First-principles data

Crystal & Symmetry & System & Functional & Remark & Average electron effective mass [m_0] \\
\hline
Li$_{2}$ZnSnS$_{4}$ & P$\bar{4}$2c & - & WC & - & 0.32 \\
LiSc2BiO6 & R3 & -1.5% biaxial strain in the (0001) plane & BEEF-vdW & doubtful & 0.80 \\
Sc$_{2}$GaF$_{9}$ & P$\bar{3}$m1 & -2.4% uniaxial deformation along [0001] & r2SCAN meta-GGA & doubtful: two programs disagree under PBEsol & 4.29 \\
CrN2 & P-6m2 & - & DFT (PBEsol) & - & 1.17 \\
Cs$_{4}$TaNb$_{3}$N$_{8}$ & P$\bar{4}$ & - & r2SCAN meta-GGA & - & 0.43 \\
AlSbSSe$_{3}$ & P1 & - & HISS+SOC & - & 0.67 \\
AgAl$_{3}$As$_{2}$Se$_{2}$ & P$\bar{4}$m2 & - & r2SCAN meta-GGA & - & 0.16 \\
HgHfN$_{2}$ & P3m1 & - & SCAN+rVV10 & - & 0.14 \\